Calculated properties

monoclinic HfO2 (space group P2_1/c, #14), (V_O–S_O) defect complex, in the lowest-energy configuration along its migration path / HSE06 (remark: a rival form or path lies close; not checked against measurements) / relaxation volume ΔV_rel of the +2 charge state, Fermi energy at the valence band edge 8.1 Å³ / trace of the relaxation volume tensor for q = +2, E_F at the CBM 8.2 Å³
hydroxylated anatase TiO2(001), with 4.7 terminal OH per nm², etch step *Ti + *OH + HCl(g) + H2O(g) → *Ti-Cl + H2O(g) + H2O(g) (HCl turning OH into H2O, with H2O as the proton's relay), 1.28 nm² cell / RPBE//r2SCAN+rVV10 (remark: not checked against measurements) / co-adsorption energy of both molecules before reaction (negative if bound) -0.55 eV / E_rxn, isolated reactants to isolated products -0.06 eV / E(adsorbed products) − E(separated reactants) -0.37 eV / E_des of both gaseous products 0.31 eV
hydroxyl-covered (0001) face of alpha-Al2O3 with 15.3 bridged OH groups/nm², band of the symmetric C-H stretch of CH3 bonded to O (one mode per cell) at the reacting site after the step O-H* + Hf(MeCp)2Me(OMe) → O-Hf(MeCp)2(OMe)* + CH4, slab model with a cell area of 1.4 nm² / rev-vdW-DF2 (remark: the product may have lower forms) / mean bond length ⟨r⟩ of the stretching bonds 1.111 angstrom
wurtzite AlN (space group P63mc), N on Al's site, charge -3, spin 1/2, about C1 symmetry, nucleus: Al with 4 N at 1.79 to 1.89 Å, 1.79 Å from the atom with the most spin / PBEsol on HSE06 geometries / ²⁷Al quadrupolar coupling constant 7.72 MHz / net spin within the atom's Voronoi cell 0.029 electrons
gas-phase dissociation TeCl(NMe2) → TeCl + NMe2 / ωB97M-V//ωB97X-D3(BJ) (remark: not checked against measurements) / bond dissociation energy (BDE) at 0 K 1.92 eV
gas-phase dissociative ionization e⁻ + Hacac → acac + H⁺ + 2 e⁻, parent molecule: acetylacetone (enol), acac: the neutral radical of the acetylacetonato ligand / ωB97M-V//ωB97X-D3(BJ) / thermodynamic energy threshold E_thr at 0 K 17.49 eV
SiHI3 on CsCl-structured RuSi(110), mixed Ru/Si termination / rev-vdW-DF2 / minimum adsorbate–surface I–Ru distance 2.81 angstrom / longest I-Si bond length in the adsorbate 2.51 angstrom / d_Si–H of the adsorbed species 1.49 angstrom
pair of neutral Xe and Cs atoms in vacuum, lowest-energy electronic solution found / scalar-relativistic r2SCAN / ΔE from the lowest to the next-lowest electronic configuration found at R = 0.35 Å 0.01 eV / ΔE from the lowest to the next-lowest electronic configuration found at R = 0.5 Å 0.91 eV / ΔE from the lowest to the next-lowest electronic configuration found at R = 0.8 Å 0.07 eV / ΔE from the lowest to the next-lowest electronic configuration found at R = 0.9 Å 0.41 eV / ΔE from the lowest to the next-lowest electronic configuration found at R = 1 Å 0.90 eV / ΔE from the lowest to the next-lowest electronic configuration found at R = 1.1 Å 0.03 eV